First-principles data

Within r2SCAN molecular dynamics, the recoil ejection of SiCl from the surface of H/Si(100)-(2×1) (1 H per dimer atom, then H → Cl at 3.4 nm⁻²) (T = 0 K, supercell area 1.18 nm², one trajectory following a 10.13 eV outward normal recoil of the whole SiCl species, with its Si atom 1.96 Å deeper than the topmost atom and 3 Si–Si bonds to the surface) is found to have a magnetization integrated over the atomic spheres of the SiCl at 111.6 fs of 0.18 μB and a magnetization integrated over the atomic spheres of the SiCl at 140.2 fs of 0.27 μB.